{"compound": "Ba2Pt3", "space_group": "No. 166", "method": "PBEsol", "cell volume per atom [A^3/atom]": 27.3}
{"compound": "Ba2La2Te3S", "space_group": "Cm", "method": "PBEsol", "cell volume per atom [A^3/atom]": 34.0}
{"compound": "AsTe", "space_group": "No. 139", "method": "PET-OMat-S (machine-learned potential)", "cell volume per atom [A^3/atom]": 27.8}
{"compound": "Sc3GaO", "space_group": "P63/mmc", "method": "r²SCAN", "cell volume per atom [A^3/atom]": 16.6}
{"compound": "IrPSe", "space_group": "No. 31", "method": "r2SCAN-L", "cell volume per atom [A^3/atom]": 17.4}
{"compound": "BaCa3Se4", "space_group": "No. 123", "system": "4 GPa", "method": "r²SCAN", "cell volume per atom [A^3/atom]": 27.1}
{"compound": "ZnHfN2", "space_group": "I-42d", "system": "+0.8% biaxial strain in the (001) plane", "method": "r2SCAN+D3(BJ)", "cell volume per atom [A^3/atom]": 13.4}
{"compound": "NaSrInF6", "space_group": "P312", "method": "r²SCAN", "cell volume per atom [A^3/atom]": 15.9}